DFT results

formula  case  functional  mean length of the stretching bonds [Å]  Cartesian force constant between the bond's two atoms (along the bond) [eV/Å²]  hydrogen-bond length from H to O [Å]
SiO2(101) (α-cristobalite, 4.9 single silanols/nm²)  band of the O-H stretch of weakly hydrogen-bonded OH bonded to Si (the lower in wavenumber of 2 such; 2 modes per cell) at the reacting site before the step O-H* + SiMe3(OMe) → O-SiMe2(OMe)* + CH4, cell area 1.6 nm²  r²SCAN+rVV10  0.968  47.1  2.30